MoO2Cl2 adsorbed on the bare a-InGaZnO4 surface (a = amorphous), undissociated, 0.86 molecules/nm² | r2SCAN+rVV10 (remark: partly dissociated, with a bond stretched by over 18%; one small patch, and a learned potential made the glass; at best metastable, as a reacted form is lower in r2SCAN+rVV10) | net Bader charge on the adsorbate: -0.12 e | vacuum level shift on adsorption: 0.05 eV
clean AlN(10-10) slab, intact adsorbed pyridine, adsorption density 1.08 nm⁻² | r2SCAN on r2SCAN+rVV10 geometries | shift of the vacuum level by the adsorbate (relative to the adsorbate-free surface): -1.59 eV
4H-carborundum, (V_C + H_i) complex, 4H polytype, charge +1, on the C site with 4 Si at 1.89 Å, atom: C with 4 Si at 1.88 to 1.91 Å, 3.0 Å from the defect | DFT-r2SCAN | Bader charge of C (ground state): -2.68 e | change in the Bader charge of C (from the perfect crystal): 0.05 e
amorphous SiO2 with 4.1 OH per nm², reaction [CH3O3S]* + Ru(EtCp)2 → EtCp* + [CH3O3S]Ru(EtCp) (Ru(EtCp)2 = bis(ethylcyclopentadienyl)ruthenium) at a full inhibitor layer of methanesulfonic acid (bound by MeSO3H + OH* → CH3SO3* + H2O; 3.4 per nm²), less one molecule per cell,, 1.45 nm² cell, gas at 10 Pa | transition-state theory on rev-vdW-DF2//r2SCAN+rVV10 (remark: not checked against measurements; from a constrained structure, not a true saddle; one patch of a glass that a learned potential made; the constraint may raise the top; the slab has a lower form; with estimated vibrations) | log10 of the rate constant of the reaction from the adsorbed state in s⁻¹ (250 °C): -25.2